Calculated properties

formula & symmetry & system & functional & remark & result \\
\hline
Mg8SSe7 & P3m1 & -1.5% biaxial strain in the (0001) plane & evGW0@r2SCAN & - & theoretical band gap 4.51 eV \\
NbWRuCu$_5$ & #25 & - & TPSS & doubtful: the average over energy may be far from the value at the Fermi level itself, and can even change the other way & density of states N(E) averaged over approximately E$_F$ ± 0.2 eV 1.015 states/eV per atom \\